DFT results

At the r²SCAN+rVV10 level, a single Mn adatom on monolayer WSe2 under 3% of biaxial tension (remark: may depend on the cell and k-mesh) shows a distance to the nearest Se atom (at the easiest hop's saddle) of 2.63 Å, a height above the clean surface's outermost atom (at the easiest hop's saddle) of 1.94 Å, a Bader charge (at the easiest hop's saddle) of 0.69 e and a magnitude of its Hirshfeld spin moment (at the easiest hop's saddle) of 5.47 μB.
According to r²SCAN+rVV10, a single Pt adatom on monolayer MoSe2 has a distance to the nearest Se atom (at the easiest hop's saddle) of 2.39 Å, a height above the clean surface's outermost atom (at the easiest hop's saddle) of 1.62 Å, a Bader charge (at the easiest hop's saddle) of -0.08 e and a magnitude of its Hirshfeld spin moment (at the easiest hop's saddle) of 0.00 μB.